Computed values

Cd$_3$Hg$_2$Te$_5$ in Imm2, (100) face, slab thickness = 6.9 Å
functional: HSE06 hybrid DFT
ionization potential: 5.55 eV

W$_2$S$_3$Te in P2/m, two-dimensional crystal, 2-layer slab
functional: r2SCAN+D3(BJ)-ATM+SOC
ionization potential: 5.77 eV

NaBeP in P4/nmm, (100) face, slab thickness = 7.5 Å
functional: HSE06 hybrid DFT
ionization potential: 4.00 eV

Mg2Cd2Se3Te in R3m, (11-20) surface, 4.3 Å film
functional: r2SCAN+D3(BJ)-ATM
ionization potential: 6.23 eV

yttrium(III) fluoride in P-3c1, (0001) face, slab thickness = 6.9 Å
functional: r2SCAN meta-GGA
ionization potential: 9.23 eV

MgZn4Se4Te in Imm2, (010) surface, 4.1 Å film
functional: DFT (PBEsol)
ionization potential: 5.46 eV

MgSnCoF$_6$ in P312, (11-20) face, slab thickness = 10.6 Å
functional: HSE06 hybrid DFT
ionization potential: 7.07 eV

NaMnCl3 in R-3, (10-11) surface, 10.8 Å film
functional: r2SCAN+rVV10
ionization potential: 5.80 eV

In$_3$Ga$_2$As$_3$Sb$_2$ in Imm2, (100) face, slab thickness = 4.3 Å
functional: DFT (PBEsol)
ionization potential: 4.74 eV

Na2HfI6 in R-3, sheet, 2 layers
functional: rev-vdW-DF2
ionization potential: 6.65 eV

BaMgSi in Pnma, (010) face, slab thickness = 9.5 Å
functional: DFT-LDA
ionization potential: 3.15 eV

CdHg$_2$SeTe$_2$ in Cmc2$_1$, (100) face, slab thickness = 13.5 Å
functional: r2SCAN meta-GGA
ionization potential: 5.46 eV

Ca$_5$Se$_4$Te in I4/m, (001) face, slab thickness = 11.9 Å
functional: DFT (PBEsol)
ionization potential: 4.76 eV

MgGa$_2$Te$_4$ in R-3m, two-dimensional crystal, 1L nanosheet
functional: r2SCAN+D3(BJ)
ionization potential: 4.65 eV

MgAg$_2$SiTe$_4$ in I-42m, (100) face, slab thickness = 9.4 Å
functional: r2SCAN meta-GGA
remark: doubtful: the cells may differ in a second way, such as a distortion that only some of them made, so their differences needn't come from the stated change
ionization potential: 5.36 eV

ZnAl4As4Se in R3m, (11-20) surface, 4.0 Å film
functional: sX-LDA
ionization potential: 6.13 eV